First-principles data

According to r2SCAN+U shifted to the HSE06 gap, monoclinic MgCrF4 (space group C2/c) has a long-wavelength refractive index of 1.46, an optical dielectric constant of 2.14, a refractive index at 589 nm of 1.47, an optical anisotropy Δn in the long-wavelength limit of 0.014, a birefringence Δn at 589 nm of 0.015 and a constringence of 82.
At the DFT-r2SCAN level, tetragonal ScMg2Zr (space group P4/mmm) shows an ε′(633 nm) of -2.7 and an optical dielectric constant (imaginary part, 633 nm) of 26.
According to DFT-r2SCAN, CaY2Pd4Ga2 (space group C2/m) has an abs. cross section per particle volume (small sphere in water, 400–700 nm) of 29 μm²/μm³ and an abs. cross section per particle volume (small sphere in water, 700–1350 nm) of 5.1 μm²/μm³.
According to DFT-r2SCAN, tetragonal ErTiSi (space group P4/nmm) has a reflectance at 450 nm of 53 %, a reflectance at 550 nm of 47 %, a reflectance at 633 nm of 47 % and a reflectance at 650 nm of 46 %.
At the DFT-r2SCAN level, monoclinic Ag3Au8In (space group P2/m) shows a mean atoms-in-molecules (AIM) charge on Ag of 0.22 e, a mean atoms-in-molecules (AIM) charge on Au of -0.19 e and a mean atoms-in-molecules (AIM) charge on In of 0.88 e.
According to DFT-r2SCAN, cubic YbPt4Hg (space group F-43m) has a main component Vzz of the EFG tensor at Yb of 0.00 ×10²¹ V/m².
At the DFT-HSE06 level, triclinic BaAg2NpBr8 (space group P-1) shows a calculated band gap of 1.95 eV.
According to DFT-r2SCAN, TiWRe (space group Cmcm) has a main component Vzz of the EFG tensor at Ti of -1.10 ×10²¹ V/m², a Ti quadrupolar asymmetry parameter ηQ of 0.24, a modulus of the titanium nuclear quadrupole coupling e²Qq/h of 6.56 MHz, a maximum titanium nuclear quadrupole resonance (NQR) frequency of 1.40 MHz, a main component Vzz of the EFG tensor at W of 3.66 ×10²¹ V/m² and a W quadrupolar asymmetry parameter ηQ of 0.10.
According to DFT-r2SCAN, cubic Hf3NbN (space group Pm-3m) has a main component Vzz of the EFG tensor at Hf of -25.0 ×10²¹ V/m², a Hf quadrupolar asymmetry parameter ηQ of 0.00, a modulus of the hafnium nuclear quadrupole coupling e²Qq/h of 2037 MHz, a maximum hafnium nuclear quadrupole resonance (NQR) frequency of 436 MHz, a main component Vzz of the EFG tensor at Nb of 0.00 ×10²¹ V/m² and a main component Vzz of the EFG tensor at N of 0.00 ×10²¹ V/m².
At the r2SCAN+rVV10 level, half-Heusler CePdBi shows a heat of formation of -1.00 eV atom⁻¹.
At the DFT-r2SCAN level, hexagonal Zr4AuZnC2 (space group P-6m2) shows a L* of 66, an a* value of 4, a b* of -12 and a C* of 12.
At the DFT-r2SCAN level, monoclinic Zr2RhGe2 (space group C2/m) shows a closest Rh–Ge contact distance of 2.41 Å and a closest Zr–Ge contact distance of 2.75 Å.